We ran r2SCAN on magnesium zinc sulfide (MgZn₂S₃) in Cmc2₁, No. 36 and found that its change of the gap with temperature near 300 K at a fixed lattice, with r2SCAN's phonons is -0.569 meV/K.